Q: What does r2SCAN give for Sc3N2S (P63/mmc)?
A: The Sc–N nearest-neighbor distance is 2.21 Å and the Sc–S nearest-neighbor distance is 2.61 Å.

Task: estimate the r²SCAN shifted to the HSE06 gap result for Nd₃FeGaS₇ (P6₃, no. 173) (remark: 4f levels left out).
Answer: calculated onset energy in excess of the band gap Eg 0.88 eV, absorption threshold for vertical transitions at α = 10 μm⁻¹ 3.68 eV, direct optical absorption coefficient α at λ = 589 nm 0.00 per μm and ideal solar cell efficiency for a 0.5 μm thick absorber with direct absorption only 2.6 %

Task: estimate the r2SCAN result for ZrTi3C2S2 (P3m1).
Answer: shear elastic modulus 135 GPa, E-modulus 325 GPa, Poisson's coefficient ν 0.20, D_calc 5.07 g/cm^3, inverse volume compressibility 182 GPa and universal elastic anisotropy (AU) 0.07

Task: estimate the r²SCAN+rVV10 result for Rb₂CrSe₂ (Ibam, no. 72).
Answer: electron density-of-states effective mass 11 m_0, conduction band effective density of states Nc at 300 K 9.1e+20 cm⁻³, gap to the next-higher conduction band in the same spin channel 0.83 eV, mh* 8.9 m_0, hole DOS mass mdh 10 m_0 and 300 K effective density of valence-band states NV 8.1e+20 cm⁻³

Q: What does r2SCAN give for LiHgZn2F8 (Cmmm)?
A: The hole effective mass along [010] is 1.4 m_0, the hole effective mass along [001] is 5.2 m_0 and the hole mass along the a-axis is 16 m_0.

Q: What does r²SCAN+rVV10 give for barium ditelluride (Pnma, no. 62)?
A: The smallest tellurium–tellurium separation d_min is 3.02 Å and the Ba–Te nearest-neighbor distance is 3.50 Å.

Task: estimate the r2SCAN result for Mn₂Pd₇Au₃ (Fmmm, no. 69).
Answer: Mn 3d contribution to N(EF) in states per eV per Mn atom 0.15, Pd 4d contribution to N(EF) in states per eV per Pd atom 0.59 and Au 5d contribution to N(EF) in states per eV per Au atom 0.13

Task: estimate the r2SCAN result for Sc₄GaAlO (Cmcm, no. 63).
Answer: DOS at EF 0.20 per eV per atom